Mo self-diffusion along the Σ11 (332)[1-10] symmetric tilt grain boundary in bcc Mo by DFT-PBEsol (remark: the same calculation in r2SCAN missed its lab check) -> VFE of Mo 1.87 eV, SIA formation energy of Mo 2.29 eV
elementary step BBB* + * → B2* + B* on RuAl(100) with Al termination by optB88-vdW//rev-vdW-DF2 (remark: not checked against measurements) -> reaction energy with each species adsorbed separately 1.86 eV
gaseous c-C4F8, name: octafluorocyclobutane by PBE0-D3(BJ)//ωB97X-D3(BJ) -> vertical IP 11.74 eV, ionization energy (adiabatic) 11.07 eV
the reactant complex of the gas-phase ligand exchange ZnCl2 + Al(C2H5)3 → Zn(C2H5)Cl + Al(C2H5)2Cl, singlet by r2SCAN-D4//ωB97X-D3(BJ) (remark: not checked against measurements) -> H_rel (298 K, separated reactants as zero) -71.5 kJ mol⁻¹
electron-impact cracking of Sn(O)H gas to SnO⁺ + H + 2e⁻ by B2GP-PLYP-D3(BJ)//ωB97X-D3(BJ) (remark: not checked against measurements) -> thermochemical threshold at 0 K 10.14 eV
p(2×2) asymmetric-dimer reconstruction of clean Si(100), surface Si atom (bonded to 3 Si, and to N of the adsorbate; 0.4 Å below the adsorbate-free surface's top heavy atom; one of 2 alike) beside intact adsorbed SiH(NMe2)3, areal coverage of 0.85 per square nanometer by PBEsol ΔSCF on r2SCAN+rVV10 geometries (remark: its lab check passed, but had no case like this; at best metastable, as a reacted form is lower) -> Si 2p3/2 core ionization energy (relative to the vacuum level of the surface with no adsorbate, calibrated using one experimental peak) 105.12 eV, Si 2p3/2 CLS relative to the substrate component 0.78 eV
the reaction Ir(MeCp)(cod)* + O* → Ir(cyclo[C(CH2)CHCHCHCH])(cod)* + OH* on Ir(111), cod: 1,5-cyclooctadiene by optB88-vdW//rev-vdW-DF2 (remark: the same calculation in rev-vdW-DF2 missed its lab check) -> activation barrier from reactants adsorbed at infinite separation 1.22 eV
antimony-doped Hf0.5Zr0.5O2 in the polar Pca2_1 phase, Sb on 6.25% of cation sites with compensating V_O on 1.56% of O sites, stress-free, single Hf15Zr15Sb2O63 special quasirandom structure, collective polarization reversal through the Pbcm intermediate with oxygen crossing the cation planes by DFT-PBEsol (remark: not checked against measurements) -> polarization switching barrier 146.7 meV per formula unit, reaction energy of polarization switching, E_final − E_initial, without dopant rearrangement 0.6 meV per formula unit, c-axis spontaneous polarization, half the polarization change on switching 68.6 μC/cm2
decomposition of adsorbed HN(CH3)2 to adsorbed N(CH3)2 and adsorbed H on the nitrogen-terminated (10-11) face of ε-TaN by harmonic transition-state theory on optB88-vdW//rev-vdW-DF2 (remark: the same calculation in rev-vdW-DF2 missed its lab check on barriers) -> log10 of the rate constant of the forward reaction in s⁻¹ at 200 °C 5.7, log10 of the rate constant of the forward reaction in s⁻¹ at 300 °C 7.0, log10 of the rate constant of the forward reaction in s⁻¹ at 400 °C 7.9, log10 of the site-normalized backward rate constant in s⁻¹ at unit coverages, 300 °C -2.0, log₁₀ of the surface reaction probability per collision from the gas phase at 300 °C 0.0
the gas-phase reaction ZnMe(NHEt) → ZnMe(NH2) + C2H4 by r2SCAN-D4//PBE0-D3(BJ) (remark: not checked against measurements) -> enthalpy of activation at 298 K (one step) 249.1 kJ mol⁻¹
wurtzite AlN co-doped with Zn (16.7% of cation sites) and Hf (16.7% of cation sites), single-domain (0001) epitaxial film, +1% biaxial strain, alloy modeled by one Al32Zn8Hf8N48 SQS by DFT (LDA) (remark: the same calculation in r2SCAN+rVV10 missed its lab check) -> d33,f (clamped film, out-of-plane) 11.53 pm/V
gaseous InH(NMe2)2, name: bis(dimethylamido)hydridoindium by binary-encounter-Bethe (BEB) theory on Hartree-Fock orbitals with an ωB97M-V threshold (remark: not checked against measurements) -> total ionization cross section at an incident electron energy of 50 eV 18.7 Å², total ionization cross section at an incident electron energy of 70 eV 20.0 Å², total ionization cross section at an incident electron energy of 100 eV 19.7 Å², total ionization cross section at an incident electron energy of 200 eV 15.9 Å², total ionization cross section at an incident electron energy of 500 eV 9.49 Å², total ionization cross section at an incident electron energy of 1000 eV 5.81 Å²
Si(001)-2×1:H with one P substituent at the partner site of the first atom's dimer, reaction H* + H* → H2(g) (recombinative desorption) at neighbouring atoms of two dimers in one row (Si-H and Si-H), H-free P, 2.36 nm² cell by r2SCAN+rVV10 -> d(H–H) at the TS (bond formed) 0.80 Å, transition-state interatomic distance of the Si–H bond broken in the reaction, smaller of two values 2.31 Å, TS bond length of the longer of the two Si–H bonds that are cleaved 2.31 Å, lower bound on the imaginary frequency of the transition state 279 1/cm
amorphous SiO2 surface with an OH density of 4.1 nm⁻², (dimethylamino)dimethyl(3,3,3-trifluoropropyl)silane adsorbed, cell footprint 1.45 nm² by transition-state theory on rev-vdW-DF2//r2SCAN+rVV10 (remark: not checked against measurements; one patch of a glass that a learned potential made; the slab has a lower form) -> Arrhenius activation energy of molecular desorption at 250 °C 1.03 eV, log10 of the rate coefficient for molecular desorption in s⁻¹ at 150 °C 7.2, log10 of the rate coefficient for molecular desorption in s⁻¹ at 250 °C 9.6, log10 of the rate coefficient for molecular desorption in s⁻¹ at 350 °C 11.1, log10 of the rate coefficient for molecular desorption in s⁻¹ at 450 °C 12.3
amorphous In-Ga-Zn oxide (In:Ga:Zn = 4:2:3), Zn atom (neighbours O at 1.91, 2.02, 2.14 and 2.22 Å; H at 1.76 Å; nearest metal Zn at 2.72 Å; 1.76 Å from the defect) at interstitial H (charge -1; as H on metal; nearest metals Zn at 1.8 Å, In at 1.9 Å, Zn at 3.0 Å, Zn at 3.1 Å and In at 3.2 Å) by LAK ΔSCF on r2SCAN geometries (remark: not checked against measurements; a learned potential made the glass; usually not the lowest form at this charge; without the cell's charged background, about 0.2 eV higher per unit of positive charge) -> ΔEB(Zn 2p) with respect to the pristine-film Zn average -0.39 eV
B19 MoIr by RPBE (remark: not checked against measurements) -> SF, summed over both spins 43.9 Å⁻², mean Fermi velocity vF 6.33 ×10⁵ m/s, N(EF) 0.707 states/(eV atom)